Sc3Pt2 (space group P-3m1); AM05+SOC; calculated E$_{g}$ 0.00 eV
orthorhombic GaLaOSe$_{2}$ (space group Pbcm); LDA (remark: doubtful: it includes the strain energy of another functional's geometry); E$_{f}$ -1.88 eV per atom
cubic SnO$_{2}$ (space group Pa$\bar{3}$), +1% uniaxial strain along [111], other dimensions held; PBEsol (remark: without LO-TO splitting); highest optical phonon frequency at Γ 622 cm⁻¹; vs experiment: unstrained SnO2 (rutile, P42/mnm): highest zone-centre phonon = 776 cm⁻¹ (B2g Raman)
tetragonal ordered In$_{0.5}$Ga$_{0.5}$Sb (space group P$\bar{4}$m2), +1.8% shear strain between [110] and [001]; PBE0; calculated E$_{g}$ 0.84 eV; vs experiment: unstrained In0.5Ga0.5Sb (alloy, F-43m): band gap = 0.43 eV
Sr2CuIn3 (space group Cm), on the lattice of Sr2AuIn3; PBEsol; calculated E$_{g}$ 0.00 eV
tetragonal GaNiGe (space group P4/nmm); r2SCAN; unit-cell parameter a 3.994 Å; unit-cell parameter c 5.436 Å; mass per unit volume 7.699 g cm⁻³; average nearest-neighbor distance 2.470 Å; mean separation ⟨d⟩ between nickel and its 12 closest neighbors 2.599 Å
tetragonal In$_{2}$Pd (space group P4/mmm); AM05; mean atomic volume 20.8 Å^3/atom
HfSiO4 (space group I41/amd), +3% biaxial strain in the (001) plane; OFR2; E$_{strain}$ 22.22 meV/atom; mean in-plane normal stress in the tension-positive convention 10.65 GPa
triclinic Nb$_{5}$TaAg$_{2}$O$_{16}$ (space group P1); r2SCANh; calculated minimum direct band gap 2.974 eV
monoclinic PbSr$_{2}$O$_{4}$ (space group P2$_{1}$/m), on the lattice of Sr2GeO4; r2SCAN; wavenumber of the lowest-lying optical phonon at the Brillouin zone centre (negative if imaginary) -154.6 cm⁻¹; mean clamped-ion dielectric constant 3.847; n$_{∞}$ (orientational average) 1.961
tetragonal VLaO$_{4}$ (space group I4$_{1}$/a); GW (G0W0@r2SCAN); calculated minimum direct band gap 5.179 eV
orthorhombic ordered Si$_{0.5}$Ge$_{0.5}$ (space group Iba2); HISS; mean atomic volume 19.2 Å^3/atom
monoclinic AuNaC$_{2}$ (space group C2/m); MACE-MPA-0 (machine-learned potential); mean atomic volume 18.4 Å^3/atom
rhombohedral NiLa$_{2}$Te (space group R$\bar{3}$m), on the lattice of La2PtTe; PBEsol; wavenumber of the lowest-lying optical phonon at the Brillouin zone centre (negative if imaginary) 60.48 cm⁻¹
hexagonal TiNbB$_{4}$ (space group P6/mmm); mBEEF; mean atomic volume 8.8 Å^3/atom
tetragonal BaZn$_{2}$GeGa (space group I4mm); LDA; N(E) within ~0.2 eV of E$_{F}$ 0.313 states/eV per atom
tetragonal Au$_{2}$YMg$_{2}$ (space group I4/mmm); LDA; N(E) within ~0.2 eV of E$_{F}$ 0.495 states/eV per atom; C11 91.01 GPa; C12 97.72 GPa; C13 77.35 GPa; C33 170.7 GPa; C44 30.78 GPa
tetragonal AgPtZn$_{2}$ (space group P4/mmm); HSE06; wavenumber of the lowest-lying optical phonon at the Brillouin zone centre (negative if imaginary) 66.86 cm⁻¹
MgCd2ZnO4 (space group Pmm2); PBEsol; modulus of rigidity (Hill average) 26.63 GPa; VRH-averaged elastic modulus E 74.25 GPa; ν (Hill average) 0.394; longitudinal wave velocity of the polycrystalline aggregate 5.177 km/s; transverse sound velocity v$_{t}$ of the polycrystalline aggregate 2.163 km/s
rhombohedral BiLu$_{2}$SbO$_{6}$ (space group R3); MACE-MPA-0 (machine-learned potential); mean atomic volume 16.5 Å^3/atom
rhombohedral FeTlB$_{2}$O$_{6}$ (space group R$\bar{3}$); HSE06 (remark: not the ground state); net magnetization 0.50 μB/atom
tetragonal SnSrO$_{3}$; PBEsol; highest Gamma-point phonon wavenumber of the calculated cell 740.1 cm⁻¹
rhombohedral SnSrF$_{6}$ (space group R$\bar{3}$m); r2SCAN; wavenumber of the lowest-lying optical phonon at the Brillouin zone centre (negative if imaginary) -67.82 cm⁻¹
ZrRh2Ga (space group Immm); HSE06; N(E) within ~0.4 eV of E$_{F}$ 0.232 states/eV per atom